DFT results

* TaV2MoO6 in R3, rhombohedral: vdW-DF-cx (remark: doubtful: it relaxed to a cell whose proportions differ from the given one's by over 8%) ΔEf -2.41 eV atom⁻¹
* CGe2Pb3Si2 in Cm: PBEsol+D3(BJ) (remark: doubtful: it includes the strain energy of another functional's geometry) ΔEf 0.58 eV atom⁻¹
* Rb2Pt in Fm-3m: HSE06 ΔEf 0.01 eV atom⁻¹
* Mg5Ag3 in Cmmm, orthorhombic: r²SCAN ΔEf -0.16 eV atom⁻¹
* SiGe7 in Pmm2: rSCAN (remark: doubtful: it includes the strain energy of another functional's geometry) ΔEf 0.01 eV atom⁻¹
* Pb3Zn2S2Se3 in R3m: PBEsol ΔEf -0.47 eV atom⁻¹
* GaB3As3Sb in P3m1, trigonal: MS1 ΔEf 0.11 eV atom⁻¹
* TaV3Pt4Al4 in P-43m, cubic: HSE06 ΔEf -0.69 eV atom⁻¹
* Nb2MoZn in P4/mmm, tetragonal: PET-OMat-S (machine-learned potential) ΔEf -0.05 eV atom⁻¹
* AlRhH6 in R-3m, rhombohedral: PET-OMat-S (machine-learned potential) ΔEf 0.23 eV atom⁻¹
* V2Ir3Al in P4/mmm: SevenNet-l3i5 (machine-learned potential) ΔEf -0.62 eV atom⁻¹
* ordered InAs0.2Sb0.8 in R3m, rhombohedral: AM05 (remark: doubtful: it includes the strain energy of another functional's geometry) ΔEf -0.12 eV atom⁻¹